Q: What does PBE give for Mg2LaTe3F (P-6m2) (remark: doubtful: it includes the strain energy of another functional's geometry)?
A: The formation energy is -1.6 eV per atom.

Q: What does rVV10 give for PtGeSe2 (P4mm)?
A: The formation energy is 0.0 eV per atom.

Q: What does PBE give for In2GaNAs2 (P3m1)?
A: The formation energy is 0.0 eV per atom.

Q: What does PBE give for TiSnO4 (P63mc) (remark: doubtful: it includes the strain energy of another functional's geometry)?
A: The formation energy is -2.1 eV per atom.

Q: What does r²SCAN give for Li2AgSb (Cmcm)?
A: The formation energy is -0.5 eV per atom.

Task: estimate the PET-MAD-S 1.6 (machine-learned potential) result for BaSrPt10 (P6/mmm).
Answer: formation energy -0.6 eV per atom

Task: estimate the PET-OMat-S (machine-learned potential) result for GeC (I-4m2).
Answer: formation energy 0.9 eV per atom

Task: estimate the LDA result for SnPb3Te4 (Pm-3m).
Answer: formation energy -0.3 eV per atom

Q: What does r²SCAN give for HfAg3C (Pm-3m)?
A: The formation energy is 1.0 eV per atom.

Q: What does LDA give for BiSb (R3m)?
A: The formation energy is 0.0 eV per atom.

Q: What does PBE+U give for Cu3Co3WO8 (R-3m)?
A: The formation energy is -1.2 eV per atom.

Q: What does PBE give for BP (P63/mmc) (remark: doubtful: it includes the strain energy of another functional's geometry)?
A: The formation energy is 0.8 eV per atom.
Measurements on BP (phase not stated) find a formation enthalpy of -0.598 eV/atom (298 K, crystalline, fluorine bomb calorimetry).

Q: What does PBE give for Na3H6TaO7 (R3)?
A: The formation energy is -1.6 eV per atom.

Task: estimate the PBE result for NbWMo2 (Fm-3m) (remark: doubtful: it includes the strain energy of another functional's geometry).
Answer: formation energy -0.1 eV per atom

Q: What does WC give for GaSc2N3 (P3m1) (remark: doubtful: it includes the strain energy of another functional's geometry)?
A: The formation energy is -1.5 eV per atom.

Task: estimate the PET-MAD-S 1.6 (machine-learned potential) result for BAs (P63/mmc).
Answer: formation energy 1.1 eV per atom

Task: estimate the PBE+U result for Na3Ba2VO6 (Fddd).
Answer: formation energy -2.3 eV per atom

Task: estimate the PBE+D3(BJ) result for ordered TiS1.25Se0.75 (P3m1) (ordered, space group P3m1, 30% unlike pairs).
Answer: formation energy -1.2 eV per atom

Task: estimate the PBE result for ZrGe2SiO8 (C2).
Answer: formation energy -2.3 eV per atom

Task: estimate the PBEsol result for KInSn (F-43m).
Answer: formation energy -0.1 eV per atom

Task: estimate the PBE result for Pb2SbI (P4/mmm).
Answer: formation energy -0.2 eV per atom

Q: What does LAK give for In2PN (P-4m2)?
A: The formation energy is -0.2 eV per atom.

Q: What does MS2 give for Hf3Mo3C2N4 (P3m1) (remark: doubtful: it includes the strain energy of another functional's geometry)?
A: The formation energy is -0.6 eV per atom.

Q: What does PBEsol give for PbHgSTe (P4/mmm)?
A: The formation energy is -0.2 eV per atom.